crystal  symmetry  case  theory  result
calcium lead oxide (CaPb<sub>2</sub>O<sub>3</sub>)  Pnma  (010) slab  r2SCAN+rVV10  ionization energy 4.90 eV
SiSe  Cmc2<sub>1</sub>  -  AMSET without the carriers' screening of phonons (r2SCAN's bands fitted to HSE06's, with spin-orbit coupling)  hole mobility at 600 K (AMSET) 17 cm2/V·s; AMSET power factor S²σ at optimal hole doping at 600 K 9.3 μW/(cm K²); S (AMSET, p = 10¹⁹ cm⁻³, T = 600 K) 398 μV K⁻¹; p-type zT_max at 600 K for an assumed κ<sub>lat</sub> 0.43; hole drift mobility along the second-best axis at T = 600 K from AMSET 8 cm2/V·s; Fröhlich scattering rate for holes in the pristine material at 600 K 143.9 per ps